DFT-HSE06 predicts that the (11-20) surface of PdCu2Sn2 (P-6m2) (6.6 Å film) (remark: doubtful: it includes the strain energy of another functional's geometry) has a surface energy σ of 0.79 J/m2.

MS-B86bl gives the (10-10) surface of Mg4Au3As (R-3m) (5.3 Å film) (remark: doubtful: it includes the strain energy of another functional's geometry) a surface energy σ of 0.73 J/m2.

DFT-r2SCAN gives the (11-20) surface of RbNaPb2As2 (P3m1) (8.5 Å film) a surface energy σ of 0.41 J/m2.

vdW-DF-cx gives the (100) facet of tetragonal RbMnSe$_2$ (I$\bar{4}$m2) (3.9-Å-thick slab) (remark: doubtful: it includes the strain energy of another functional's geometry) a surface energy σ of 0.54 J/m2.

DFT-r2SCAN gives the (001) facet of tetragonal Rh$_8$Co (I4/mmm) (7.5-Å-thick slab) (remark: not the ground state; doubtful: it includes the strain energy of another functional's geometry) a surface energy σ of 2.51 J/m2.

DFT-r2SCAN predicts that the (001) facet of tetragonal LiCl (P4$_2$/mnm) (11.8-Å-thick slab) has a surface energy σ of 0.28 J/m2.

SCAN predicts that the (010) surface of LiC2HO2 (P-1) (14.1 Å film) (remark: doubtful: it includes the strain energy of another functional's geometry) has a surface energy σ of 0.33 J/m2.

DFT-HSE06 gives the (11$\bar{2}$0) facet of trigonal B$_4$P$_3$As (P3m1) (8.1-Å-thick slab) a surface energy σ of 1.64 J/m2.